When the reaction [C6H6N]* + InMe3 → Me* + [C6H6N]InMe2 (InMe3 = trimethylindium) at a full inhibitor layer of aniline (bound by aniline + OH* → C6H6N* + H2O; 4.2 per nm²) on amorphous HfO2 with 6.7 OH per nm² (1.19 nm² cell) is calculated with rev-vdW-DF2//r2SCAN+rVV10 (remark: not checked against measurements; one patch of a glass that a learned potential made), the transition-state energy relative to the separated reactants is 1.23 eV, the activation energy E_a referenced to the adsorbed state is 1.76 eV, the reaction energy before product desorption, relative to the separated reactants is -0.05 eV and the ΔE_rxn (separated reactants → separated products) is 0.79 eV.